Simulation summary

cubic SiGe3C4 (space group P-43m, cubic) by r2SCAN -> transverse sound velocity v_t of the polycrystalline aggregate 5.662 km/s, Θ_D (elastic) 819.6 K
HfSc3N4 (space group Pm-3m) by PBE -> transverse sound velocity v_t of the polycrystalline aggregate 5.069 km/s, Θ_D (elastic) 737.6 K
KRbTa2O6 (space group C2/m) by SevenNet-l3i5 (machine-learned potential) -> transverse sound velocity v_t of the polycrystalline aggregate 2.145 km/s, Θ_D (elastic) 279.4 K
trigonal Cd12S9TeSe2 (space group P31m, trigonal) by Stillinger-Weber (force field) -> transverse sound velocity v_t of the polycrystalline aggregate 2.684 km/s, Θ_D (elastic) 299.1 K